DFT results

DFT (PBEsol) predicts that Ti2TaHfSi4 (Pmmm) has a volume of 15 Å³ per atom.
DFT (PBEsol) gives Cs2PbSnCl6 (P4/m) (-3% uniaxial strain along [110]) a hole effective mass (harmonic mean over directions) of 0.177 m0, an E(ε) − E(0) of 4.100 meV per atom and a σ (uniaxial, tension positive) of -1.138 GPa.